| Compound | Symmetry | Functional | Result |
|---|---|---|---|
| RuNbTa2N4 | Pmm2 | PET-OMat-S (machine-learned potential) | formation energy -0.70 eV/atom |
| MnNa2I5Br | I4mm | PBEsol | magnetic moment 0.34 μB/atom |